DFT results

CrSCl (P3m1, #156)
functional: r2SCAN+rVV10
maximum spin magnetic moment on a single atom: 3.086 μB

epsilon-Fe3N, up-down-up-down spin configuration
functional: PBEsol
remark: doubtful
ΔE vs. the FM-start solution: 143.3 meV per Fe atom

VMo2O8 (P-3m1, #164)
functional: rev-vdW-DF2
volume per atom: 15 A^3/atom

ordered Sn0.5Si0.5O2 (P312, #149), +3% biaxial strain in (0001), no Poisson relaxation
functional: HSE06
theoretical energy band gap: 3.8 eV

Fe10InSn (C2/m)
functional: PBEsol
formation energy per atom: 0.1 eV per atom

Al3RhCo4Ir4 (P2/m, #10)
functional: r²SCAN
DOS near E_F (about ±0.4 eV): 0.615 states/eV per atom
spin polarization near the Fermi level: -31.86 %
maximum spin magnetic moment on a single atom: 2.215 μB

Hg3BeTe4 (R3m, #160)
functional: HSE06
theoretical minimum vertical band gap: 0.440 eV

CuFeBr2I2 (P1, #1), biaxial ε_∥ = +1%, (010) plane
functional: PET-OMat-S (machine-learned potential)
strain energy E_s: 0.336 meV per atom
average in-plane stress (σ_xx + σ_yy)/2 (tensile > 0): 0.149 GPa

Ni2Co3RuSi4 (C2/m)
functional: SevenNet-0 (machine-learned potential)
maximum phonon frequency at Γ (simulation cell): 459.5 cm^-1
ΔE relative to the P2/m configuration: 11.28 meV per atom

AuPb (P63/mmc)
functional: HISS+SOC
θ_D^el: 131.2 K

Zn2SnPbW2O12 (P-3)
functional: evGW0@r2SCAN
theoretical energy band gap: 2.6 eV

TlInS (C2/m)
functional: PET-MAD-S 1.6 (machine-learned potential)
volume per atom: 28 A^3/atom

YScAu2Si2 (P3m1, #156), pressurized to 4 GPa
functional: r²SCAN
a-axis length: 4.253 Å
c: 7.048 Å
mass per unit volume: 8.783 g/cm^3
nearest-neighbor distance averaged over all atoms: 2.627 Å
shortest Y nearest-neighbour distance: 2.913 Å
longest Y bond length in the first coordination shell: 3.533 Å

AuCl3 (P2_1/c, #14), -1.5% strain along the [100] axis, no transverse cell relaxation
functional: HSE06+D3
theoretical minimum vertical band gap: 2.701 eV
strain energy E_s: 0.528 meV per atom
uniaxial tensile stress (negative in compression): -0.230 GPa

CdSnSi2O7 (C2, #5)
functional: v2-sregTM
electron band mass: 0.37 mₑ

Ce3Pt4Ge2Si2 (Immm, #71), pressurized to 4.5 GPa
functional: HSE06
remark: doubtful: the cells may be in different spin or electronic states, so their differences needn't come from the stated change
DOS near E_F (about ±0.4 eV): 0.447 states/eV per atom
spin polarization near the Fermi level: 4.80 %